{"compound": "orthorhombic Cs2PoOF4", "space_group": "Cmcm", "method": "r2SCAN", "electron density of states mass [m_e]": 3.8, "effective density of conduction states at 300 K [per cm³]": 1.9e+20, "distance to the next conduction band [eV]": 0.00, "hole mass [m_e]": 11, "hole density of states mass [m_e]": 17, "effective density of valence states at 300 K [per cm³]": 1.8e+21}
{"compound": "tetragonal BaPdAuSn2", "space_group": "P4/nmm", "method": "r2SCAN", "permittivity at 633 nm (ε1)": -7.1, "permittivity at 633 nm (ε2)": 13}